First-principles data

| Crystal | Space group | System | Method | Remark | Result | expt. |
|---|---|---|---|---|---|---|
| palladium diselenide | - | freestanding sheet | PBEsol | - | ionization potential 5.44 eV | - |
| BaSrHf2O6 | No. 123 | +1.5% biaxial strain in the (001) plane | r2SCAN | - | average volume per atom 14.5 A^3/atom | - |
| Ta3NbC4 | C2/m | +3% biaxial strain in the (001) plane | LDA | - | average DOS within approximately ±0.2 eV of the Fermi level 0.340 states/eV per atom; strain energy 43.08 meV per atom; ⟨σ∥⟩ (tension positive) 20.18 GPa | - |
| HfTi2IrSi4 | No. 6 | +1.2% biaxial strain in the (001) plane | SCAN | - | average DOS within approximately ±0.2 eV of the Fermi level 0.455 states/eV per atom | - |
| SnGeS4 | No. 164 | - | GW (G0W0 from PBE) | - | calculated lowest direct band-gap energy E_dir 1.707 eV | - |
| PZT 50/50 | No. 25 | started as Pmm2 | PBE | doubtful | directionally averaged hole effective mass (harmonic mean) 0.576 m₀ | - |
| t-hafnium oxide | - | -0.75% biaxial strain in the (001) plane | PBE | - | static k value 97.3 | unstrained HfO2 (phase not stated): static permittivity = 25 (bulk value) |
| Mo3ReS8 | Pmm2 | +1.5% uniaxial strain along [010], other dimensions held | optB88-vdW | - | average DOS within approximately ±0.4 eV of the Fermi level 0.240 states/eV per atom | - |
| TaSbO5 | No. 10 | - | HSE06@PBE | - | calculated band-gap energy 2.70 eV | - |
| Ga3As2Sb | No. 156 | - | PBEsol | doubtful | single-crystal elastic constant C13 30.23 GPa; single-crystal elastic constant C33 127.8 GPa; single-crystal elastic constant C44 33.49 GPa | - |
| Hg6SeTe5 | No. 156 | +2.4% shear strain between [1-100] and [0001] | LDA | - | calculated band-gap energy 0.00 eV | - |
| PtNiCu3 | R3m | +3% biaxial strain in the (0001) plane | PBEsol | - | average DOS within approximately ±0.2 eV of the Fermi level 0.831 states/eV per atom; spin polarization near the Fermi level -44.51 %; maximum site-projected spin moment 0.417 μB; strain energy 24.34 meV per atom; ⟨σ∥⟩ (tension positive) 9.850 GPa | - |
| CdZnO2 | No. 160 | +3% biaxial strain in the (10-10) plane | LDA | - | average volume per atom 13.7 A^3/atom | - |
| NbMoN2 | No. 164 | - | PET-OMAD-S (machine-learned potential) | - | Hill-averaged shear modulus GH 201.0 GPa; polycrystalline Young's modulus (Hill) 501.1 GPa; single-crystal elastic constant C11 513.0 GPa; single-crystal elastic constant C12 210.0 GPa; single-crystal elastic constant C13 207.5 GPa; single-crystal elastic constant C33 719.8 GPa | - |
| WTaSSe3 | No. 156 | - | rev-vdW-DF2 | - | average DOS within approximately ±0.2 eV of the Fermi level 0.477 states/eV per atom | - |
| MgCdSn2O6 | No. 146 | - | MACE-MPA-0 (machine-learned potential) | - | single-crystal elastic constant C44 42.40 GPa; Poisson's ratio νH in the Hill approximation 0.316; polycrystalline longitudinal sound velocity 5.794 km s⁻¹; transverse elastic wave velocity in the polycrystal 3.008 km s⁻¹; ΘD (elastic) 431.8 K | - |